cubic cobalt monogermanide was studied in PBE0, where its calculated highest occupied to lowest unoccupied eigenvalue gap equals 0.000 eV.
A neutral Se-site vacancy (site 2 of 2) in Mo2S2SeTe (space group P3m1, no. 156) (36-atom simulation cell) was studied in r²SCAN+rVV10, where its calculated highest occupied to lowest unoccupied eigenvalue gap equals 0.000 eV.
Within HSEsol, In2AlP2Sb (space group P3m1, no. 156) is found to have a calculated highest occupied to lowest unoccupied eigenvalue gap of 0.131 eV.
A neutral N self-interstitial in YSc3AlN5 (space group Cm, no. 8) (30-atom simulation cell) was studied in LDA (remark: doubtful: the moment doesn't fit the electron count, so bands are partly filled on this k-mesh), where its calculated highest occupied to lowest unoccupied eigenvalue gap equals 0.000 eV.